reaction cyclo[CH2CH2CH2CH2CH]* → cyclo[CH2CH2CH2CHCH]* + H* on N-terminated ε-TaN(10-11); rev-vdW-DF2; d_TS(C-H), breaking bond: 1.50 Å; transition-state imaginary-mode wavenumber with immobile slab atoms, sign dropped: 615 cm⁻¹; net Bader charge on the adsorbate in the activated complex: -0.46 e; E_ZPE(TS) − E_ZPE(IS): -0.12 eV
aqueous cleavage of the Si-O bond of SiF3-OSO2OH (a cluster model of SiO2 in sulfuric acid) by HF with H3O⁺, microsolvated by 3 additional H2O, c(preassociated etchant) = 1 mol/L, associative path; PBE0-D3(BJ)/SMD//B3LYP-D4 (remark: this method missed its lab check; in ωB97M-V/SMD it lies below a neighboring minimum, so is no barrier from that side); Gibbs free energy change ΔG on going from the separated reactants to the second TS (Si–O scission) at 25 °C: -23.5 kJ/mol
Ir(111) with a quarter monolayer of O adsorbed at fcc hollows in a (2×2) pattern, surface Ir atom (bonded to 9 Ir, and to N of the adsorbate; 1.1 Å below the adsorbate-free surface's top heavy atom) beside intact adsorbed pyridine, θ = 0.98 nm⁻²; r2SCAN+rVV10 (remark: at best metastable, as a reacted form is lower); shortest Ir–Ir bond length: 2.72 Å; longest Ir–Ir bond: 2.80 Å; Ir–N(ads) bond length: 2.13 Å
low-density non-crystalline InGaZnO4 (mass density 5.24 g/cm³), Zn atom (bonded to 3 O and 1 H; to 4 O without the defect; 1.75 Å from the defect) at interstitial H (charge -1; as H on metal; nearest metals Ga at 1.6 Å, Zn at 1.7 Å, In at 3.3 Å, Ga at 3.4 Å and In at 3.4 Å); DFT (r2SCAN) (remark: such values missed their lab check; a learned potential made the glass; usually not the lowest form at this charge); nuclear quadrupole coupling constant C_Q of ⁶⁷Zn: -20.7 MHz; quadrupolar asymmetry parameter η_Q: 0.20